Relaxed structures from a DFT study of C on O's site next to interstitial Cu in SiO2 (P3221)

They can include metastable forms and reference structures, such as a clean host or a free molecule. Learned potentials proposed many of the starting structures, and made any amorphous part.

A periodic cell (CCuO95Si48, charge +1, net moment 2 μB), relaxed in r2SCAN:
145
Lattice="-12.2978 4.2601 0 -2.4596 -12.7802 0 7.3787 4.2601 10.8319" pbc="T T T"
Si -11.015 -1.969 0.028
Si -8.554 2.238 0.042
O -2.158 -6.119 0.486
O -4.574 -10.266 0.588
O -11.977 -5.985 0.631
O -4.61 -1.795 0.636
O -12.021 2.563 0.551
O -7.064 -6.016 0.658
O -9.555 -1.706 0.689
O -7.101 2.452 0.698
O -9.526 -6.801 1.135
O -4.606 -6.787 1.146
O -4.577 1.826 1.121
O -2.13 -11.014 1.172
O -7.072 -2.52 1.174
O -2.137 -2.512 1.177
O -12.003 -2.423 1.227
O -9.581 1.752 1.216
Si -1.225 -6.499 1.743
Si -11.066 2.103 1.742
Si -3.603 -10.764 1.783
Si -10.979 -6.533 1.777
Si -6.054 -6.535 1.809
Si -8.526 -2.267 1.794
Si -3.603 -2.264 1.813
Si -6.012 2.023 1.805
O -11.545 -7.91 2.401
O 0.669 -3.554 2.41
O -1.682 0.638 2.429
O -6.586 -7.912 2.455
O -1.688 -7.859 2.462
O -9.084 -3.578 2.515
O -4.108 -3.649 2.459
O -6.432 0.603 2.477
O -1.332 -5.267 2.799
O -3.554 -9.643 2.945
O -8.407 -1.068 2.942
O 1.301 -1.091 2.941
O -10.876 -5.448 2.965
O -5.964 -5.425 2.98
O -3.549 -1.122 2.957
O -5.986 3.113 2.99
Si -0.426 -4.171 3.537
Si -7.516 -8.511 3.632
Si -2.623 -8.508 3.61
Si -5.03 -4.282 3.622
Cu -10.088 -0.004 3.58
Si -7.339 -0.017 3.626
Si -2.633 0.047 3.594
Si -10.01 4.281 3.581
Si -9.989 -4.3 3.652
O -1.307 -2.986 4.164
O -8.416 1.073 4.239
O -3.586 1.196 4.204
O -8.473 -7.382 4.265
O -3.565 -7.379 4.269
O -5.975 -3.133 4.253
O 1.374 1.142 4.271
O -10.987 -3.252 4.355
C 0.78 -4.87 4.665
O -9.046 3.592 4.687
O -1.688 -9.136 4.768
O -9.002 -4.883 4.783
O -4.101 -4.876 4.803
O -6.523 -0.66 4.828
O -1.727 -0.521 4.814
O -4.135 3.672 4.816
Si -8.509 -6.269 5.437
Si -3.588 -6.268 5.44
Si -1.209 -1.927 5.399
Si -8.516 2.262 5.401
Si -3.613 2.27 5.416
Si 1.301 2.273 5.425
Si 1.305 -6.37 5.506
Si -6.01 -2.067 5.459
O 0.312 -1.789 5.925
O -2.106 -6.049 6.05
O -9.482 -1.878 6.049
O -7.059 2.473 6.027
O 2.773 2.51 6.036
O -7.043 -6.042 6.063
O -4.561 -1.807 6.093
O -2.149 2.479 6.052
O 2.745 -2.526 6.511
O -4.574 -6.754 6.624
O -7.016 -2.574 6.608
O -2.103 -2.453 6.636
O -4.609 1.736 6.576
O 0.311 1.774 6.603
O -7.066 6.033 6.601
O 0.332 -6.818 6.713
Si 1.274 -2.264 7.141
Si -6.046 -6.523 7.24
Si -8.485 -2.35 7.233
Si -6.064 1.982 7.217
Si -1.159 1.991 7.233
Si 3.757 2.005 7.214
Si -1.159 -6.535 7.271
Si -3.569 -2.269 7.284
O 0.746 -3.646 7.778
O -6.614 0.606 7.848
O 3.226 0.612 7.831
O -1.723 -7.901 7.905
O -9.027 -3.726 7.865
O -4.065 -3.664 7.921
O -1.685 0.611 7.883
O -4.118 4.877 7.882
O 1.332 -1.132 8.289
O 3.859 -5.476 8.375
O -5.992 -5.394 8.395
O -1.111 -5.393 8.414
O -3.547 -1.142 8.441
O -6.007 3.116 8.363
O -1.119 3.101 8.409
O 3.779 3.118 8.386
Si 2.265 -8.519 9.013
Si -0.149 -4.233 8.992
Si -7.547 -0.032 9.007
Si 2.276 -0.015 8.977
Si -5.085 4.266 9.019
Si -5.052 -4.263 9.054
Si -2.609 0.013 9.066
Si -0.186 4.241 9.061
O 1.365 -7.324 9.609
O 3.744 -3.179 9.596
O -1.061 -3.067 9.63
O -6.043 5.412 9.637
O -5.985 -3.101 9.667
O 1.351 1.123 9.653
O -3.545 1.159 9.715
O -1.13 5.367 9.729
O 0.823 -4.818 10.145
O 3.193 -0.67 10.133
O -4.159 -4.896 10.248
O -6.606 -0.602 10.192
O -1.667 -0.585 10.238
O 0.763 3.621 10.217
O -4.17 3.665 10.211
O 5.608 3.652 10.217
Si 1.341 -6.207 10.778
Si 3.721 -2.057 10.758
Si -6.061 -1.98 10.83
Si -1.137 -1.99 10.831
Si 1.31 2.233 10.823
Si 6.174 2.27 10.797

A periodic cell (CCuO95Si48, net moment 1 μB), relaxed in r2SCAN:
145
Lattice="-12.2978 4.2601 0 -2.4596 -12.7802 0 7.3787 4.2601 10.8319" pbc="T T T"
Si -6.082 -2.019 0.018
Si -1.176 -1.957 0.007
Si -10.994 -1.959 0.055
Si -8.596 2.224 0.057
O -2.163 -6.142 0.474
O -4.592 -10.283 0.592
O -12.002 -5.968 0.605
O -12.012 2.668 0.591
O -7.091 -6.034 0.674
O -4.623 -1.778 0.658
O -9.537 -1.714 0.71
O -7.137 2.442 0.709
O -9.564 -6.854 1.068
O -4.619 -6.787 1.136
O -4.605 1.827 1.102
O -2.146 -11.007 1.157
O -7.083 -2.556 1.172
O -2.146 -2.496 1.179
O -12.016 -2.42 1.217
O -9.623 1.725 1.203
Si -11.004 -6.56 1.733
Si -1.235 -6.499 1.749
Si -3.615 -10.776 1.783
Si -6.061 -6.537 1.812
Si -8.52 -2.257 1.838
Si -3.605 -2.26 1.821
Si -11.108 2.028 1.771
Si -6.036 2.015 1.802
O -11.61 -7.931 2.332
O 0.46 -3.574 2.255
O -1.695 -7.894 2.424
O -1.687 0.628 2.438
O -6.572 -7.92 2.464
O -4.114 -3.65 2.455
O -9.09 -3.6 2.506
O -6.434 0.606 2.489
O -1.386 -5.306 2.819
O -3.567 -9.655 2.944
O -10.852 -5.505 2.938
O -5.965 -5.425 2.979
O 1.335 -1.19 3.007
O -8.344 -1.111 2.984
O -3.556 -1.127 2.975
O -5.986 3.115 2.981
Si -0.39 -4.218 3.514
Si -7.51 -8.522 3.632
Si -2.618 -8.521 3.59
Si -10.005 -4.322 3.628
Si -5.028 -4.282 3.623
Si -7.352 -0.023 3.634
Si -2.624 0.026 3.612
Si -10.015 4.253 3.557
O -1.291 -3.025 4.177
O -3.572 1.177 4.235
O -8.465 -7.394 4.263
O -3.553 -7.389 4.252
O -11.046 -3.317 4.308
O -5.967 -3.131 4.258
O 1.362 1.114 4.25
O -8.316 1.155 4.301
Cu -10.035 0.291 4.504
O -1.687 -9.16 4.747
C 0.723 -4.888 4.706
O -8.969 3.682 4.664
O -9.018 -4.9 4.769
O -4.104 -4.889 4.8
O -6.501 -0.637 4.842
O -1.711 -0.548 4.816
O -4.13 3.656 4.815
Si 1.24 -6.405 5.44
Si -8.513 -6.274 5.428
Si -3.582 -6.282 5.428
Si -1.187 -1.967 5.389
Si 1.302 2.249 5.403
Si -3.6 2.264 5.431
Si -8.433 2.382 5.423
Si -6.009 -2.054 5.457
O -9.521 -2.014 6.011
O 0.319 -1.762 5.951
O 2.774 2.48 6.017
O -2.117 -6.077 6.063
O -7.047 -6.042 6.054
O -4.556 -1.814 6.096
O -2.133 2.488 6.056
O -6.988 2.605 6.065
O -4.585 -6.777 6.596
O -7.02 -2.566 6.601
O -2.091 -2.456 6.642
O 2.816 -2.37 6.551
O -4.584 1.753 6.612
O 0.318 1.762 6.593
O -7.063 6.025 6.597
O 0.327 -6.918 6.691
Si 1.305 -2.217 7.146
Si -6.046 -6.527 7.225
Si -8.507 -2.37 7.199
Si -1.145 1.991 7.236
Si 3.761 2.007 7.204
Si -1.134 -6.558 7.257
Si -3.557 -2.267 7.283
Si -6.037 2.025 7.252
O 0.839 -3.617 7.792
O -6.641 0.648 7.828
O 3.24 0.618 7.841
O -1.718 -7.893 7.941
O -8.976 -3.734 7.913
O -4.055 -3.656 7.933
O -1.682 0.617 7.886
O -4.12 4.879 7.875
O 3.817 -5.437 8.293
O 1.318 -1.095 8.309
O -5.979 -5.395 8.374
O -1.046 -5.379 8.362
O -3.547 -1.129 8.433
O -5.978 3.122 8.43
O -1.1 3.097 8.412
O 3.787 3.13 8.364
Si 2.27 -8.518 9.018
Si -0.1 -4.222 8.962
Si -7.582 -0.023 8.965
Si 2.28 0.007 8.989
Si -5.05 -4.268 9.051
Si -2.61 0.021 9.07
Si -0.191 4.246 9.082
Si -5.049 4.286 9.055
O 1.357 -7.322 9.595
O 3.718 -3.176 9.583
O -1.028 -3.062 9.59
O -5.998 -3.113 9.656
O -3.532 1.168 9.731
O 1.368 1.156 9.654
O -5.987 5.442 9.678
O -1.152 5.368 9.725
O 0.835 -4.813 10.143
O 3.193 -0.662 10.14
O -6.646 -0.623 10.14
O -4.165 -4.902 10.246
O -1.668 -0.598 10.229
O -4.107 3.682 10.216
O 5.58 3.657 10.242
O 0.742 3.632 10.253
Si 1.327 -6.213 10.771
Si 3.717 -2.058 10.752
Si -6.085 -1.981 10.805
Si -1.145 -2.01 10.808

A periodic cell (CCuO95Si48, charge +1, net moment 2 μB), relaxed in HSEsol:
145
Lattice="-12.3311 4.2716 0 -2.4662 -12.8149 0 7.3987 4.2716 10.8366" pbc="T T T"
Si -13.483 -6.269 0
Si -8.548 -6.281 0.001
Si -11.054 -1.992 0.027
Si -8.583 2.231 0.042
O -2.199 -6.146 0.509
O -4.625 -10.303 0.616
O -12.086 2.559 0.572
O -12.043 -6.005 0.661
O -7.121 -6.039 0.691
O -4.655 -1.812 0.666
O -9.616 -1.719 0.716
O -7.155 2.454 0.732
O -2.171 -11.034 1.144
O -9.588 -6.816 1.106
O -4.656 -6.799 1.121
O -4.63 1.833 1.094
O -7.126 -2.511 1.153
O -2.173 -2.518 1.154
O -12.067 -2.431 1.199
O -9.636 1.766 1.191
Si -1.237 -6.501 1.741
Si -11.102 2.126 1.739
Si -3.623 -10.778 1.783
Si -11.016 -6.534 1.779
Si -6.081 -6.537 1.813
Si -8.561 -2.256 1.797
Si -3.618 -2.259 1.815
Si -6.041 2.041 1.81
O -11.563 -7.896 2.433
O 0.694 -3.529 2.441
O -6.594 -7.899 2.488
O -1.687 -7.838 2.494
O -4.103 -3.629 2.49
O -9.097 -3.55 2.55
O -6.451 0.64 2.511
O -1.675 0.674 2.457
O -1.304 -5.25 2.766
O -3.541 -9.64 2.916
O -10.875 -5.433 2.938
O -3.53 -1.104 2.933
O 1.325 -1.063 2.91
O -8.425 -1.042 2.916
O -5.954 -5.414 2.956
O -5.977 3.146 2.969
Si -0.403 -4.181 3.533
Cu -10.102 0.008 3.544
Si -7.519 -8.535 3.638
Si -2.616 -8.53 3.612
Si -5.023 -4.295 3.625
Si -7.36 -0.017 3.629
Si -2.623 0.046 3.595
Si -10.02 4.292 3.583
Si -9.993 -4.31 3.656
O -1.285 -3.02 4.184
O -3.575 1.173 4.228
O -8.475 -7.431 4.3
O -3.555 -7.429 4.304
O -5.963 -3.168 4.282
O -8.436 1.049 4.265
O 1.402 1.116 4.303
O -10.988 -3.292 4.39
C 0.815 -4.915 4.623
O -1.681 -9.196 4.738
O -9.065 3.563 4.658
O -9.007 -4.93 4.757
O -4.099 -4.923 4.781
O -6.546 -0.699 4.801
O -1.721 -0.552 4.792
O -4.134 3.649 4.797
Si -8.54 -6.301 5.444
Si -3.605 -6.3 5.446
Si -1.221 -1.948 5.399
Si -8.552 2.249 5.401
Si -3.633 2.258 5.418
Si 1.296 2.265 5.426
Si 1.309 -6.4 5.507
Si -6.038 -2.086 5.462
O 0.284 -1.808 5.949
O -7.113 2.467 6.048
O -7.094 -6.069 6.097
O -2.14 -6.072 6.076
O -9.533 -1.885 6.08
O -4.611 -1.811 6.124
O -2.189 2.471 6.082
O 2.747 2.512 6.063
O 2.722 -2.525 6.491
O -4.658 1.743 6.55
O -4.616 -6.761 6.608
O -7.067 -2.579 6.586
O -2.144 -2.453 6.611
O 0.28 1.787 6.58
O -7.12 6.063 6.581
O 0.306 -6.815 6.692
Si 1.27 -2.256 7.144
Si -6.069 -6.525 7.248
Si -8.514 -2.345 7.238
Si -6.092 2.001 7.217
Si -1.169 2.011 7.237
Si 3.756 2.028 7.218
Si -1.166 -6.534 7.274
Si -3.59 -2.257 7.286
O 0.76 -3.623 7.808
O -1.713 -7.886 7.937
O -9.041 -3.706 7.894
O -4.069 -3.638 7.948
O -6.626 0.643 7.879
O -1.673 0.646 7.916
O 3.241 0.65 7.863
O -4.114 4.924 7.919
O 1.356 -1.107 8.262
O -6 3.152 8.332
O 3.898 -5.471 8.357
O -5.986 -5.38 8.376
O -1.093 -5.379 8.392
O -3.531 -1.119 8.42
O -1.096 3.139 8.384
O 3.807 3.155 8.364
Si 2.286 -8.541 9.017
Si -0.133 -4.243 8.998
Si -7.55 -0.033 9.013
Si 2.296 -0.016 8.98
Si -5.083 4.277 9.022
Si -5.048 -4.273 9.058
Si -2.597 0.014 9.071
Si -0.165 4.253 9.064
O 1.389 -7.365 9.636
O 3.77 -3.219 9.627
O -5.975 -3.132 9.701
O -1.038 -3.095 9.658
O -3.53 1.14 9.743
O 1.375 1.095 9.69
O -6.039 5.4 9.665
O -1.103 5.355 9.763
O 0.83 -4.863 10.128
O 3.209 -0.71 10.104
O -4.157 -4.942 10.224
O -6.61 -0.632 10.173
O -1.663 -0.616 10.221
O -4.177 3.639 10.191
O 0.78 3.596 10.191
O 5.628 3.627 10.196
Si 1.331 -6.24 10.784
Si 3.719 -2.081 10.761
Si 1.306 2.223 10.831
Si 6.181 2.258 10.8

A periodic cell (CCuO95Si48, net moment 1 μB), relaxed in HSEsol:
145
Lattice="-12.3311 4.2716 0 -2.4662 -12.8149 0 7.3987 4.2716 10.8366" pbc="T T T"
Si -6.105 -2.044 0.021
Si -1.188 -1.975 0.007
Si -11.031 -1.976 0.055
Si -8.63 2.212 0.059
O -2.206 -6.172 0.497
O -4.645 -10.32 0.619
O -12.073 -5.983 0.633
O -12.077 2.678 0.611
O -7.156 -6.06 0.713
O -4.666 -1.799 0.688
O -9.595 -1.725 0.736
O -7.197 2.438 0.747
O -9.634 -6.872 1.03
O -2.19 -11.031 1.129
O -4.674 -6.797 1.105
O -4.661 1.841 1.069
O -7.135 -2.553 1.151
O -2.178 -2.501 1.159
O -12.08 -2.422 1.188
O -9.687 1.736 1.176
Si -11.045 -6.561 1.73
Si -1.248 -6.505 1.747
Si -3.638 -10.791 1.782
Si -6.09 -6.54 1.816
Si -3.618 -2.257 1.824
Si -8.552 -2.245 1.84
Si -11.151 2.049 1.769
Si -6.065 2.036 1.806
O 0.463 -3.554 2.276
O -11.638 -7.918 2.357
O -1.691 -7.885 2.447
O -6.576 -7.907 2.501
O -9.102 -3.569 2.542
O -4.107 -3.634 2.484
O -6.44 0.646 2.529
O -1.685 0.663 2.465
O -1.367 -5.301 2.796
O -3.557 -9.655 2.916
O -10.848 -5.493 2.906
O -5.956 -5.413 2.954
O 1.36 -1.176 2.986
O -8.348 -1.083 2.954
O -3.539 -1.111 2.952
O -5.98 3.155 2.954
Si -0.377 -4.232 3.512
Si -7.514 -8.545 3.638
Si -2.607 -8.547 3.588
Si -10.012 -4.331 3.63
Si -5.02 -4.295 3.625
Si -7.362 -0.022 3.638
Si -2.615 0.024 3.613
Si -10.025 4.259 3.558
O -1.28 -3.066 4.201
O -8.466 -7.439 4.297
O -3.535 -7.437 4.282
O -11.052 -3.354 4.337
O -5.952 -3.164 4.284
O -8.329 1.125 4.333
O 1.391 1.083 4.283
O -3.561 1.151 4.263
Cu -10.042 0.269 4.515
O -8.978 3.653 4.634
O -1.679 -9.226 4.713
O -9.026 -4.943 4.745
C 0.743 -4.926 4.68
O -4.102 -4.937 4.777
O -6.516 -0.675 4.819
O -1.702 -0.582 4.791
O -4.135 3.63 4.795
Si 1.237 -6.437 5.44
Si -8.543 -6.303 5.433
Si -3.596 -6.315 5.431
Si -1.199 -1.99 5.388
Si 1.298 2.236 5.402
Si -3.619 2.252 5.435
Si -8.464 2.368 5.42
Si -6.034 -2.076 5.46
O -9.577 -2.028 6.038
O 0.295 -1.79 5.965
O 2.75 2.479 6.041
O -7.096 -6.066 6.085
O -2.151 -6.1 6.091
O -4.604 -1.825 6.131
O -2.172 2.483 6.085
O -7.038 2.602 6.086
O 2.795 -2.374 6.524
O -4.626 -6.789 6.573
O -7.071 -2.574 6.575
O -2.128 -2.449 6.624
O -4.629 1.761 6.593
O 0.288 1.774 6.569
O -7.113 6.055 6.577
O 0.299 -6.925 6.672
Si 1.303 -2.211 7.142
Si -6.066 -6.528 7.229
Si -8.537 -2.364 7.2
Si -1.154 2.011 7.239
Si 3.762 2.031 7.206
Si -1.142 -6.556 7.262
Si -3.574 -2.254 7.29
Si -6.062 2.047 7.254
O 0.857 -3.594 7.818
O -8.989 -3.71 7.945
O -6.653 0.686 7.861
O -1.672 0.653 7.919
O 3.259 0.658 7.872
O -4.115 4.929 7.911
O -1.708 -7.872 7.981
O -4.049 -3.629 7.969
O -5.966 -5.379 8.347
O -1.025 -5.361 8.336
O 3.853 -5.428 8.264
O 1.342 -1.067 8.273
O 3.814 3.172 8.335
O -3.535 -1.101 8.414
O -1.073 3.135 8.385
O -5.968 3.16 8.404
Si 2.289 -8.538 9.019
Si -0.081 -4.228 8.964
Si -7.588 -0.024 8.967
Si 2.301 0.006 8.988
Si -5.043 -4.277 9.057
Si -2.599 0.026 9.076
Si -5.044 4.301 9.061
Si -0.17 4.258 9.088
O 1.377 -7.36 9.619
O 3.742 -3.217 9.611
O -1.002 -3.086 9.614
O -5.988 -3.145 9.689
O 1.393 1.127 9.689
O -5.978 5.434 9.709
O -3.517 1.153 9.759
O -1.131 5.35 9.763
O 0.846 -4.853 10.122
O -6.657 -0.657 10.116
O 3.209 -0.704 10.107
O -4.166 -4.951 10.225
O -1.664 -0.626 10.213
O 0.76 3.606 10.23
O 5.593 3.632 10.221
O -4.11 3.661 10.199
Si 1.316 -6.242 10.774
Si 3.713 -2.084 10.753
Si -6.112 -2 10.81
Si -1.162 -2.028 10.813

A periodic cell (CCuO95Si48, charge -1), relaxed in HSEsol:
145
Lattice="-12.3311 4.2716 0 -2.4662 -12.8149 0 7.3987 4.2716 10.8366" pbc="T T T"
Si -3.663 -6.329 0.002
Si -6.098 -2.053 0.002
Si -1.189 -2.021 0.008
Si -8.576 2.263 0.01
Si -8.581 -6.24 0.069
O -4.686 -10.611 0.412
O -7.128 2.542 0.643
O -12.15 -6.072 0.718
O -2.221 -6.117 0.658
O -4.673 -1.854 0.698
O -9.629 -1.789 0.669
O -12.049 2.324 0.711
O -7.178 -5.969 0.803
Si -1.278 0.829 0.758
O -2.252 -11.33 0.865
O -4.706 1.714 1.018
O -9.652 -6.76 1.144
O -4.708 -6.785 1.139
O -2.184 -2.702 1.128
O -12.085 -2.581 1.068
O -7.166 -2.536 1.109
O -9.545 1.81 1.203
Si -1.173 -6.599 1.785
Si -11.088 -6.529 1.83
Si -8.59 -2.269 1.8
Si -3.593 -2.342 1.794
Si -6.105 1.998 1.755
Si -6.107 -6.511 1.876
Si -11.004 1.982 1.856
Cu -4.374 -9.643 1.965
O -1.596 0.47 2.313
O -6.627 0.637 2.425
O -1.662 -7.957 2.478
O -11.54 -7.913 2.502
O -6.602 -7.908 2.493
O -4.137 -3.689 2.494
O -9.105 -3.623 2.494
O -11.4 0.596 2.559
O -1.02 -5.415 2.866
O -3.491 -1.206 2.939
O -8.465 -1.134 2.934
O -5.958 3.102 2.911
O -10.974 -5.389 2.958
O 1.363 -1.114 2.963
O -5.945 -5.449 3.071
Si -2.523 -0.046 3.505
O -3.7 -9.429 3.585
Si -7.529 -8.587 3.62
Si -10.024 -4.287 3.638
Si -0.127 -4.302 3.588
Si -7.545 0.006 3.588
Si -10.04 4.286 3.635
Si -5.064 -4.245 3.675
Si -2.531 -8.417 3.786
O -1.069 -3.151 4.2
O -6.037 -3.091 4.227
O -8.478 1.138 4.242
O -3.428 1.112 4.17
O -8.485 -7.476 4.272
O -3.134 -7.023 4.335
O -10.937 -3.172 4.343
O 1.403 1.185 4.274
O -9.074 -4.975 4.737
O -6.607 -0.61 4.744
O -1.583 -0.631 4.676
O 0.708 -4.948 4.792
O -9.124 3.616 4.781
O -4.154 3.57 4.763
O -1.469 -9.042 4.85
O -4.17 -4.734 4.921
Si -1.127 -2.015 5.338
Si -8.556 -6.337 5.412
Si -6.125 -1.996 5.404
Si -8.579 2.244 5.409
Si -3.606 2.182 5.363
Si 1.348 2.32 5.422
Si 1.261 -6.291 5.458
Si -3.538 -6.081 5.539
O -7.097 -6.093 6.033
O 0.31 -1.815 6.03
O -4.697 -1.787 6.11
O -9.626 -1.681 6.071
O 2.801 2.436 6.097
O -7.137 2.487 6.063
O -2.253 2.439 6.171
O -2.203 -5.759 6.364
O -4.699 1.641 6.431
O -4.616 -6.776 6.519
O -7.18 -2.495 6.504
O -2.174 -2.451 6.471
O 0.287 1.841 6.538
O 0.235 -6.748 6.605
O 2.751 -2.545 6.56
O -7.079 5.992 6.577
Si -6.057 -6.526 7.182
Si -8.615 -2.255 7.188
Si -3.593 -2.255 7.183
Si 1.307 -2.271 7.203
Si -6.08 1.989 7.174
Si -1.143 2.012 7.236
Si 3.814 1.974 7.251
Si -1.153 -6.461 7.355
O 3.128 -7.895 7.753
O -3.979 -3.67 7.84
O -1.714 -7.853 7.923
O 0.778 -3.621 7.898
O -1.564 0.614 7.917
O 3.3 0.592 7.898
O -6.624 0.661 7.904
O -4.071 4.946 7.91
O -5.956 -5.341 8.263
O -3.471 -1.135 8.337
O 1.392 -1.13 8.334
O -5.916 3.15 8.274
O 3.866 -5.428 8.359
O -1.062 3.136 8.388
O 3.891 3.083 8.394
O -0.995 -5.422 8.572
Si -4.993 -4.259 8.941
Si 2.283 -8.504 9.021
Si -7.556 -0.016 9.028
Si -2.564 0.003 9.017
Si 2.334 -0.022 9.02
Si -5.058 4.298 9.008
Si -0.092 -4.217 9.108
Si -0.141 4.263 9.06
O 1.176 -7.329 9.396
O -5.85 -3.028 9.488
O -3.514 1.15 9.619
O -6.013 5.416 9.641
O 3.809 -3.187 9.694
O 1.397 1.106 9.676
O -1.01 -3.074 9.751
O -1.089 5.361 9.751
O -4.167 -4.934 10.146
O -6.642 -0.658 10.186
O 3.23 -0.687 10.177
O -1.695 -0.609 10.227
O -4.169 3.62 10.171
O 0.811 3.604 10.181
O 0.864 -4.829 10.253
C 5.722 3.88 10.412
Si 1.192 -6.352 10.659
Si -6.115 -2.069 10.751
Si -3.655 2.238 10.801
